## gas-phase reaction Hf(CH3O)(MeCp)2(CH3) → Hf(CH3O)(MeCp)(CH3) + MeCp
a collision-limit estimate on r2SCAN-D4//PBE0-D3(BJ) with Lindemann falloff results
remark: not checked against measurements
upper bound on the rate constant as log10(k/s⁻¹), 300 °C, 100 Pa N2: -11.2

## gas-phase reaction MoOI3 → MoI3 + O
a collision-limit estimate on ωB97M-V//PBE0-D3(BJ) with Lindemann falloff results
remark: not checked against measurements
upper bound on the rate constant as log10(k/s⁻¹), 300 °C, 100 Pa N2: -35.6

## gas-phase reaction RhCl3 → RhCl2 + Cl
a collision-limit estimate on ωB97M-V//PBE0-D3(BJ) with Lindemann falloff results
remark: not checked against measurements; unsure, as CCSD(T) disagrees; a ground state's spin is unsure; the products need a change of spin
upper bound on the rate constant as log10(k/s⁻¹), 300 °C, 100 Pa N2: -5.0

## the gas-phase reaction Al(CH3)ClI → Al(CH3)I + Cl
a collision-limit estimate on r2SCAN-D4//PBE0-D3(BJ) with Lindemann falloff results
remark: not checked against measurements
upper bound on the rate constant as log10(k/s⁻¹), 300 °C, 100 Pa N2: -27.5

## gas-phase reaction Mo(CH2CHCH2)Cp(CO)2 → Mo(CH2CHCH2)(CO)2 + Cp
a collision-limit estimate on ωB97M-V//PBE0-D3(BJ) with Lindemann falloff results
remark: not checked against measurements; a ground state's spin is unsure
upper bound on the rate constant as log10(k/s⁻¹), 300 °C, 100 Pa N2: -22.1

## gas-phase reaction Ir(acac)(CO)2 → Ir(CO)2 + acac, acac: acetylacetonate
a collision-limit estimate on PBE0-D3(BJ) with Lindemann falloff results
remark: not checked against measurements; spin-orbit coupling is treated only roughly
upper bound on the rate constant as log10(k/s⁻¹), 300 °C, 100 Pa N2: -18.8

## the gas-phase reaction Rh(EtCp)(chd) → Rh(chd) + EtCp, chd: 1,3-cyclohexadiene
a collision-limit estimate on r2SCAN-D4//PBE0-D3(BJ) with Lindemann falloff results
remark: not checked against measurements; a structure keeps a stray imaginary mode
upper bound on the rate constant as log10(k/s⁻¹), 300 °C, 100 Pa N2: -18.4

## the gas-phase reaction SiHBr3 → SiBr3 + H
a collision-limit estimate on PBE0-D3(BJ) with Lindemann falloff results
remark: not checked against measurements
upper bound on the rate constant as log10(k/s⁻¹), 300 °C, 100 Pa N2: -16.0